DFT results

LaPt2Si2 [P4/nmm], r2SCAN structure by LAK -> ⟨vF⟩ 5.83 ×10⁵ m/s
BiRe2O6 [C2/c], r2SCAN structure, axes b < c < a by r²SCAN -> ⟨vF⟩ 3.54 ×10⁵ m/s
SrNi₂P₄ (strontium nickel phosphide) [No. 70], r2SCAN structure, axes a < b < c by GGA-PBEsol -> ⟨vF⟩ 4.14 ×10⁵ m/s
Cs₅Cd₂Tl₁₁ intermetallic [No. 38], r2SCAN structure, axes a < c < b by GGA-PBEsol -> ⟨vF⟩ 5.91 ×10⁵ m/s
Cu3Au-type TaIr₃, r2SCAN structure by r²SCAN -> ⟨vF⟩ 8.10 ×10⁵ m/s
B1 niobium(IV) carbide, r2SCAN structure by r2SCAN + spin-orbit coupling -> ⟨vF⟩ 8.58 ×10⁵ m/s
Pt₅SnP (platinum tin phosphide) [No. 123], r2SCAN structure by HSE (remark: the lattice has imaginary phonons at 295 K in one or more functionals) -> ⟨vF⟩ 7.23 ×10⁵ m/s
Li₃Zn₂Sn₄ intermetallic [No. 194], r2SCAN structure by r²SCAN -> ⟨vF⟩ 6.83 ×10⁵ m/s
NbNi₃ intermetallic [No. 59], r2SCAN structure, axes a < c < b by r²SCAN -> ⟨vF⟩ 3.33 ×10⁵ m/s
LuRuB4 [Pbam], r2SCAN structure, axes c < a < b by r2SCAN + spin-orbit coupling -> ⟨vF⟩ 4.95 ×10⁵ m/s
LaPd2In [P63/mmc], r2SCAN structure by r²SCAN -> ⟨vF⟩ 6.53 ×10⁵ m/s
Ti₆O (titanium oxide) [No. 162], r2SCAN structure by HSE -> ⟨vF⟩ 3.68 ×10⁵ m/s
B2 ZrRu [Pm-3m], r2SCAN structure by r2SCAN + spin-orbit coupling -> ⟨vF⟩ 8.10 ×10⁵ m/s
Y₆Pt₁₃Ga₄ intermetallic [No. 229], r2SCAN structure by LAK -> ⟨vF⟩ 4.63 ×10⁵ m/s
Ca5Au3 [I4/mcm], r2SCAN structure by r²SCAN -> ⟨vF⟩ 4.35 ×10⁵ m/s
B2 IrAl [Pm-3m], r2SCAN structure by GGA-PBEsol -> ⟨vF⟩ 9.00 ×10⁵ m/s
Na3Pt4Ge4 [I-43m], r2SCAN structure by r²SCAN -> ⟨vF⟩ 6.76 ×10⁵ m/s
HfOs₂ intermetallic [No. 194], r2SCAN structure by GGA-PBEsol -> ⟨vF⟩ 2.74 ×10⁵ m/s
Ta₅B₆ (tantalum boride) [No. 65], r2SCAN structure, axes a < c < b by HSE -> ⟨vF⟩ 8.13 ×10⁵ m/s
Nb₄CoSi (niobium cobalt silicide) [No. 124], r2SCAN structure by LAK -> ⟨vF⟩ 2.48 ×10⁵ m/s
Pd₅B₂ (palladium boride) [No. 15], r2SCAN structure, axes b < c < a by LAK -> ⟨vF⟩ 5.66 ×10⁵ m/s
YCuPb intermetallic [No. 186], r2SCAN structure by r²SCAN -> ⟨vF⟩ 5.89 ×10⁵ m/s
LaCu2 [P6/mmm], r2SCAN structure by GGA-PBEsol -> ⟨vF⟩ 6.02 ×10⁵ m/s
Hf₂Ni₂Sn intermetallic [No. 127], r2SCAN structure by HSE -> ⟨vF⟩ 6.56 ×10⁵ m/s
TiP₂ (titanium diphosphide) [No. 62], r2SCAN structure, axes b < a < c by LAK -> ⟨vF⟩ 4.23 ×10⁵ m/s
Rh3In2S2 [R-3m], r2SCAN structure by LAK -> ⟨vF⟩ 4.05 ×10⁵ m/s
LuCoGa5 [P4/mmm], r2SCAN structure by GGA-PBEsol -> ⟨vF⟩ 7.58 ×10⁵ m/s
HfRuSb (hafnium ruthenium antimonide) [No. 216], r2SCAN structure by HSE -> ⟨vF⟩ 4.36 ×10⁵ m/s
antiperovskite Y₃TlC, r2SCAN structure by HSE (remark: its Fermi surface is small, so slight doping could change this greatly) -> ⟨vF⟩ 3.36 ×10⁵ m/s
YPt₂In intermetallic [No. 194], r2SCAN structure by HSE -> ⟨vF⟩ 7.02 ×10⁵ m/s
LuSi (lutetium monosilicide) [No. 63], r2SCAN structure, axes c < a < b by LAK -> ⟨vF⟩ 6.17 ×10⁵ m/s
L12 MgAg₃, r2SCAN structure by r2SCAN + spin-orbit coupling -> ⟨vF⟩ 14.0 ×10⁵ m/s